DFT results

Compound & Symmetry & Functional & Result \\
\hline
Sc4Ag & I4/mmm, #139 & r²SCAN & electronic density of states at the Fermi level N(EF) 0.81 per eV per atom \\
Mg8RuAu2 & Immm, #71 & r²SCAN & Ru-4d N(EF) per eV per Ru atom 0.93; Au-5d N(EF) per eV per Au atom 0.034 \\
UNCl & C2/m & r2SCAN+rVV10 & Js 0.39 T; electron spin polarisation at εF 100 % \\
Zr6InAl & Pm-3, #200 & r²SCAN & 3p orbital population per Al atom (occupied states) 2.5; mean energy of the filled aluminum 3p states measured from the Fermi level -2.18 eV \\
CsKTi2Br8 & P-1, #2 & r2SCAN+U+rVV10 & computed minimum direct band gap 1.46 eV \\
YZnAsO & P4/nmm & r²SCAN & elastic tensor component C11 197 GPa; elastic tensor component C12 37.6 GPa; elastic tensor component C13 42.6 GPa; elastic tensor component C33 122 GPa; elastic tensor component C44 21.7 GPa; elastic tensor component C66 44.5 GPa \\
CuO & P42/mmc, #131 & r²SCAN & θCW -246 K \\
InSn2Sb & I-42d, #122 & r2SCAN+rVV10 & wavelength of the reflectance dip 690 nm; R at the reflectance dip 42 % \\
PdTi2Se4 & C2/m & r²SCAN & elastic shear modulus 31.5 GPa; modulus of elasticity 82.7 GPa; ν 0.31; D_calc 6.13 g/cc; bulk modulus (K) 73.8 GPa; universal anisotropy factor AU 0.62 \\
RhAsS & Pmn21, #31 & r²SCAN & E(VB) − E(VB−1) 0.51 eV \\
BaSrIrSi & R3m, #160 & r2SCAN+rVV10 & electronic density of states at the Fermi level N(EF) 0.89 per eV per atom \\
NbZnGa2 & I-4m2 & r²SCAN & unscreened plasma energy of the conduction electrons 4.39 eV; minimum unscreened plasma energy over polarizations 4.31 eV; first (lowest) plasmon energy 15.83 eV; percentage of solar radiation absorbed by an opaque slab 52 %; daylight transmittance of a 10 nm film 29 %; hyperbolic bandwidth 0.00 eV \\